Formula	Space group	Method	Result
HfVFe4	F-43m	r2SCAN meta-GGA	sizes of spin moments (with spin-orbit coupling, Hf) 0.42 μB; sizes of spin moments (with spin-orbit coupling, V) 2.24 μB; sizes of spin moments (with spin-orbit coupling, Fe) 2.45 μB; net spin moment (with spin-orbit coupling) 6.15 μB per formula unit
C16H16CuN4O8	P-1	r²SCAN+rVV10	effective density of valence states at 300 K 5.9e+20 per cm³; distance to the next valence band of its spin 0.32 eV; distance to the valence top of the other spin 0.00 eV
V3Co7 intermetallic	C2/m	r2SCAN meta-GGA	energy of formation 0.0 eV per atom
Hf2TiNi3PdAs4	Pm	r2SCAN meta-GGA	elastic constant (C11) 213 GPa; elastic constant (C12) 104 GPa; elastic constant (C13) 93.4 GPa; elastic constant (C22) 226 GPa; elastic constant (C23) 110 GPa; elastic constant (C33) 269 GPa